Calculations on a Zn atom (bonded to 4 O; to 5 O without the defect; 2.35 Å from the defect) at an O vacancy (charge +2; the missing O was bonded to 1 In and 2 Zn; nearest metals In at 2.2 Å, Zn at 2.4 Å, Zn at 2.5 Å, Ga at 2.7 Å and Ga at 2.8 Å) in amorphous InGaZnO4 with DFT (r2SCAN) (remark: such values missed their lab check; a learned potential made the glass) yield a C_Q (e²qQ/h) of ⁶⁷Zn of -16.5 MHz and an asymmetry parameter of the nuclear quadrupole interaction of 0.78.